- GaAl$_6$P$_4$As$_3$ (space group No. 160), biaxially strained by +2% in the (11$\bar{2}$0) plane, cell otherwise fixed: PET-OMat-S (machine-learned potential) E$_{strained}$ − E$_{unstrained}$ 9.399 meV/atom, mean biaxial stress (tension positive) 3.320 GPa
- In$_2$GaP$_2$As (space group No. 119), (001) in-plane biaxial strain of +1.5%: GFN1-xTB (tight binding) E$_{strained}$ − E$_{unstrained}$ 2.569 meV/atom, mean biaxial stress (tension positive) 1.060 GPa
- Be$_2$CdZn$_2$S$_5$ (space group No. 160), biaxially strained by +3% in the (11$\bar{2}$0) plane, cell otherwise fixed: r2SCAN E$_{strained}$ − E$_{unstrained}$ 18.86 meV/atom, mean biaxial stress (tension positive) 5.077 GPa
- Rb4I3BrF4 (space group Amm2), +1.5% uniaxial strain along [001], other dimensions held: r2SCAN E$_{strained}$ − E$_{unstrained}$ 1.101 meV/atom, uniaxial stress (+ tensile, − compressive) 0.767 GPa
- AgInTe$_2$ (space group No. 122), (100) in-plane biaxial strain of -0.8%: PBEsol E$_{strained}$ − E$_{unstrained}$ 0.560 meV/atom, mean biaxial stress (tension positive) -0.341 GPa
- wurtzite AlSb (space group P63mc), +0.75% biaxial strain in the (0001) plane: rSCAN E$_{strained}$ − E$_{unstrained}$ 1.304 meV/atom, mean biaxial stress (tension positive) 0.945 GPa
- PtNi$_4$ (space group No. 87), -1.5% uniaxial deformation along [110]: MEAM (force field) E$_{strained}$ − E$_{unstrained}$ 1.648 meV/atom, uniaxial stress (+ tensile, − compressive) -2.988 GPa
- NbCoGa$_2$ (space group No. 123), -1% uniaxial deformation along [100]: MACE-MPA-0 (machine-learned potential) E$_{strained}$ − E$_{unstrained}$ 0.441 meV/atom, uniaxial stress (+ tensile, − compressive) -1.023 GPa
- Hg$_4$Se$_3$S (space group No. 38), -3% uniaxial deformation along [010]: r2SCAN E$_{strained}$ − E$_{unstrained}$ 2.933 meV/atom, uniaxial stress (+ tensile, − compressive) -0.992 GPa
- zinc-blende GaN, +0.75% uniaxial deformation along [111]: TM E$_{strained}$ − E$_{unstrained}$ 0.785 meV/atom, uniaxial stress (+ tensile, − compressive) 3.149 GPa
- Nb (space group No. 70), (010) in-plane biaxial strain of +1.5%: LDA (remark: doubtful) E$_{strained}$ − E$_{unstrained}$ 3.969 meV/atom
- Cs$_2$AuAs (space group No. 63), (001) in-plane biaxial strain of -1.5%: AM05 E$_{strained}$ − E$_{unstrained}$ 1.724 meV/atom, mean biaxial stress (tension positive) -0.495 GPa
- wurtzite InAs, +1% uniaxial deformation along [11$\bar{2}$0]: LDA E$_{strained}$ − E$_{unstrained}$ 0.594 meV/atom, uniaxial stress (+ tensile, − compressive) 0.714 GPa
- In$_2$Ti$_2$O$_7$ (space group No. 12), (001) in-plane biaxial strain of -1%: MACE-MPA-0 (machine-learned potential) E$_{strained}$ − E$_{unstrained}$ 1.764 meV/atom, mean biaxial stress (tension positive) -2.013 GPa
- Cu$_4$Zr$_2$Se$_3$S$_3$ (space group No. 8), (001) in-plane biaxial strain of -4.5%: r2SCAN E$_{strained}$ − E$_{unstrained}$ 31.18 meV/atom, mean biaxial stress (tension positive) -5.897 GPa
- SiGeCl$_4$ (space group No. 31), (100) in-plane biaxial strain of +2%: rVV10 E$_{strained}$ − E$_{unstrained}$ 1.408 meV/atom, mean biaxial stress (tension positive) 0.374 GPa
- scheelite-type BaMoO$_4$, biaxially strained by +1.5% in the (001) plane, cell otherwise fixed: vdW-DF E$_{strained}$ − E$_{unstrained}$ 3.044 meV/atom, mean biaxial stress (tension positive) 1.743 GPa
- ZrCoAs (space group F-43m), +2.4% biaxial strain in the (001) plane, other dimensions held: LDA E$_{strained}$ − E$_{unstrained}$ 21.98 meV/atom, mean biaxial stress (tension positive) 9.004 GPa
- cubic Mg$_2$Si, uniaxial [111] strain of +2%, laterally clamped: r2SCAN E$_{strained}$ − E$_{unstrained}$ 3.194 meV/atom, uniaxial stress (+ tensile, − compressive) 2.368 GPa
- Ta$_3$Sn (space group No. 223), -1.5% uniaxial deformation along [111]: PBEsol (remark: doubtful: a reported test of magnetic order or of stability may not show what is said of it) E$_{strained}$ − E$_{unstrained}$ -1.387 meV/atom, uniaxial stress (+ tensile, − compressive) 0.251 GPa
- kawazulite (Bi$_2$Te$_2$Se), [11$\bar{2}$0], [1$\bar{1}$00] shear strain component = +5.4%: r2SCAN+D3(BJ) E$_{strained}$ − E$_{unstrained}$ 8.428 meV/atom, shear stress σ$_s$ 1.517 GPa
- KAlSiO$_4$ (space group No. 82), (110) in-plane biaxial strain of +1.2%: MACE-MPA-0 (machine-learned potential) E$_{strained}$ − E$_{unstrained}$ 1.463 meV/atom, mean biaxial stress (tension positive) 1.210 GPa
- ScGaAl$_2$N$_4$ (space group No. 111), (001) in-plane biaxial strain of +0.5%: PET-MAD-S 1.6+D3(BJ) (machine-learned potential) E$_{strained}$ − E$_{unstrained}$ 0.398 meV/atom, mean biaxial stress (tension positive) 1.097 GPa
- half-Heusler ZrPtSn, -3% uniaxial deformation along [001]: BEEF-vdW E$_{strained}$ − E$_{unstrained}$ 8.974 meV/atom, uniaxial stress (+ tensile, − compressive) -4.381 GPa
- Na3TeF (space group Pm-3m), -2.4% biaxial strain in the (001) plane, other dimensions held: mBEEF E$_{strained}$ − E$_{unstrained}$ 6.325 meV/atom, mean biaxial stress (tension positive) -1.958 GPa
- AuCu I, -2% uniaxial deformation along [100]: r2SCAN (remark: doubtful) E$_{strained}$ − E$_{unstrained}$ 2.576 meV/atom
- Au4CaSrY2Zn4 (space group C2/m), -2.4% (001) biaxial strain: HSE06 E$_{strained}$ − E$_{unstrained}$ 7.644 meV/atom, mean biaxial stress (tension positive) -2.179 GPa
- InGa$_4$P$_3$Sb$_2$ (space group No. 160), (0001) in-plane biaxial strain of +3%: PET-OMAD-S+D3(BJ) (machine-learned potential) E$_{strained}$ − E$_{unstrained}$ 16.81 meV/atom, mean biaxial stress (tension positive) 3.647 GPa
- cotunnite HfO$_2$ (space group No. 62), (001) in-plane biaxial strain of +2.4%: PET-MAD-S 1.6 (machine-learned potential) E$_{strained}$ − E$_{unstrained}$ 15.02 meV/atom, mean biaxial stress (tension positive) 9.696 GPa
- MgZr$_3$ (space group No. 139), biaxially strained by +1.5% in the (001) plane, cell otherwise fixed: HSE06 E$_{strained}$ − E$_{unstrained}$ 6.072 meV/atom, mean biaxial stress (tension positive) 2.780 GPa
- Bi2Ti4O11 (space group C2/m), +1% uniaxial strain along [010]: r2SCAN E$_{strained}$ − E$_{unstrained}$ 0.934 meV/atom, uniaxial stress (+ tensile, − compressive) 2.461 GPa
- zinc-blende AlAs, [001], [110] shear strain component = +3%: r2SCAN E$_{strained}$ − E$_{unstrained}$ 3.741 meV/atom, shear stress σ$_s$ 1.748 GPa